Calculated properties

Compound, System, Method, Remark, Initial-state ⟨E_B(defect) − E_B(no defect)⟩ for the O 1s level of the same atoms [eV]
amorphous InGaZnO4 of low density (5.53 g/cm³), "9 non-hydroxyl O atoms (those within 4 Å of the defect) at interstitial H (charge +1; as a hydroxyl; nearest metals Ga at 2.3 Å, Zn at 2.6 Å, Zn at 2.9 Å, Zn at 3.6 Å and Zn at 3.6 Å)", r²SCAN, "not checked against measurements; a learned potential made the glass; includes a lasting rearrangement of the glass; without the cell's charged background, about 0.2 eV higher per unit of positive charge", 0.10